Crystal	Space group	System	Method	Remark	Result
MnNiF4	Cmmm	neutral F vacancy (next to 1 Mn and 2 Ni), 24-atom cell	mBJ	not the ground state	net spin moment of the cell 27 μB; largest spin moment on one atom 4.714 μB
schafarzikite-type zinc antimonite	-	point defect Cu$_\text{Zn}$, substituted fraction x = 1/4	DFT-PBE	-	net spin moment of the cell 1 μB; largest spin moment on one atom 0.621 μB
ScInAl$_{2}$O$_{6}$	R3, #146	point defect V$_\text{Sc}^{×}$, 40-atom supercell	DFT-PBE	-	net spin moment of the cell 3 μB; largest spin moment on one atom 0.272 μB
InAlPSb	P1, #1	point defect Fe$_\text{Al}$ (site 3 of 3), substituted fraction x = 1/6	DFT-PBEsol	doubtful: the moment doesn't fit the electron count, so bands are partly filled on this k-mesh	net spin moment of the cell 3.882 μB; largest spin moment on one atom 2.907 μB
NaLiNb$_{2}$O$_{6}$	R3, #146	point defect Li$_\text{Nb}^{×}$ (site 1 of 2), 40-atom supercell	BLYP	-	net spin moment of the cell 4 μB; largest spin moment on one atom 0.655 μB
CdZn3SSe3	R3m	neutral Cd vacancy, 32-atom cell	PBE+D4	doubtful: the moment doesn't fit the electron count, so bands are partly filled on this k-mesh	net spin moment of the cell 0.881 μB; largest spin moment on one atom 0.090 μB
Mg$_{2}$SiGeO$_{6}$	R3, #146	point defect Ga$_\text{Si}$, substituted fraction x = 1/4	DFT (LDA)	-	net spin moment of the cell 0.995 μB; largest spin moment on one atom 0.079 μB
Zr2Sn2S7Se	P3m1	In substituting for Sn (site 2 of 2), 1 in 6	optB86b-vdW	doubtful: the moment doesn't fit the electron count, so bands are partly filled on this k-mesh	net spin moment of the cell 0.779 μB; largest spin moment on one atom 0.082 μB
BaBe$_{3}$O$_{4}$	P$\bar{6}$2c, #190	point defect V$_\text{Be}^{×}$ (4-fold site), 64-atom supercell	DFT-PBE	-	net spin moment of the cell 2 μB; largest spin moment on one atom 0.236 μB
Cs3Rb3Cl3IBr2	Cmm2	neutral Cs vacancy (next to 2 Br, 4 Cl, 4 Cs, 2 I and 2 Rb), 36-atom cell	DFT-PBEsol	-	net spin moment of the cell 1 μB; largest spin moment on one atom 0.168 μB
Ru$_{2}$CoSn	Fm$\bar{3}$m, #225	point defect Ag$_\text{Ru}$, substituted fraction x = 1/16	DFT-PBE	doubtful	net spin moment of the cell 24.62 μB
In$_{2}$GaAlN$_{4}$	I$\bar{4}$, #82	point defect Hg$_\text{Ga}$, substituted fraction x = 1/4	PBEsol+D3(BJ)	doubtful	net spin moment of the cell 0.332 μB; largest spin moment on one atom 0.053 μB